Computed values

Formula; Symmetry; Case; Method; Remark; Result
amorphous Ga-Zn oxide (Ga:Zn = 1:1); -; O atom (neighbours Ga at 1.83 Å (which has 4 O), Zn at 1.97 Å (4 O), Zn at 2.03 Å (5 O)), defect-free, quenched sample 8, rearranged to a lower form, 1 eV broadening, energy scale calibrated to ZnO's measured peak; LAK with a full core hole on r2SCAN geometries; "not checked against measurements; a learned potential made the glass"; "O K-edge σ_abs at peak 1 of 4 0.94 Mb; maximum cross-section σ_max of O K-edge absorption peak 2 of 4 0.74 Mb; O K-edge absorption cross section at the 3rd of 4 peaks 0.74 Mb; photoabsorption cross-section σ at O K-edge peak 4 of 4 0.64 Mb"
otherwise bare AlAs(110); -; "reaction C(CH3)3* → H* + CH2C(CH3)2(g) (β-hydride elimination; the group's β H atom goes to the Al atom that bore the alkyl) at two bonded surface atoms (Al-C(CH3)3 and bare As), A = 1.36 nm² per surface cell"; r2SCAN+rVV10; -; H-Al bond length of the newly formed bond in the product 1.58 Å
clean (0001) surface of rhenium; -; "surface Re atom (bonded to 9 Re, and to N of the adsorbate; 0.1 Å above the adsorbate-free surface's top heavy atom; one of 2 alike) beside the adsorbed product of the step SiMe3(NMe2) → SiMe3* + NMe2*, coverage 0.95 × 10¹⁴ cm⁻²"; r2SCAN ΔSCF on r2SCAN+rVV10 geometries; "its lab check passed, but had no case like this; the product may have lower forms"; "Re 4f7/2 binding energy (referenced to the Fermi level, calibrated to one measured line) 40.40 eV; Re 4f7/2 core-level shift with respect to the substrate line -0.04 eV; initial-state contribution to the substrate-referenced rhenium 4f7/2 binding-energy shift 0.02 eV; final-state term of ΔE_B(Re 4f7/2) relative to the substrate peak -0.06 eV"
barium fluoride (BaF2); No. 225; fluorite, sheared on the (001) plane in the [110] direction, all other stresses relaxed to zero; r2SCAN; past the first instability in r2SCAN; "volume strain ε_V under 24.5% applied shear strain 0.1 %; volume strain ε_V under 28% applied shear strain 0.2 %; volume strain ε_V under 31.5% applied shear strain 0.1 %"